Simulation summary

Compound  Symmetry  Method  Result
La₂FePt₃Si₄  P4̄m2  r2SCAN meta-GGA  5d-projected local density of states at the Fermi level per eV per lanthanum atom 0.51; 4f-projected local density of states at the Fermi level per eV per lanthanum atom 0.067; 3d-projected local density of states at the Fermi level per eV per iron atom 0.85; 5d-projected local density of states at the Fermi level per eV per platinum atom 0.18; 3p-projected local density of states at the Fermi level per eV per silicon atom 0.27
Sc₂CH₂  P3̄m1  r2SCAN meta-GGA  3d-projected local density of states at the Fermi level per eV per scandium atom 0.21; 2p-projected local density of states at the Fermi level per eV per carbon atom 0.034; 1s-projected local density of states at the Fermi level per eV per hydrogen atom 0.012
ScTaGe  P4/nmm  r2SCAN meta-GGA  3d-projected local density of states at the Fermi level per eV per scandium atom 0.69; 5d-projected local density of states at the Fermi level per eV per tantalum atom 0.48; 4s-projected local density of states at the Fermi level per eV per germanium atom 0.006; 4p-projected local density of states at the Fermi level per eV per germanium atom 0.070
Sr₃Pd₂Au₉  Immm  r2SCAN meta-GGA  4d-projected local density of states at the Fermi level per eV per strontium atom 0.31; 4d-projected local density of states at the Fermi level per eV per palladium atom 0.29; 5d-projected local density of states at the Fermi level per eV per gold atom 0.082